Simulation summary

crystal & space group & method & result \\
\hline
Mg$_3$ZnCd$_2$S$_4$Se$_2$ & P1 & r2SCAN-L & calculated bandgap 2.50 eV \\
Ca$_3$MgFe$_2$O$_9$ & P$\bar{3}$m1 & PBEsol & net spin moment 0.00 Bohr magnetons per atom \\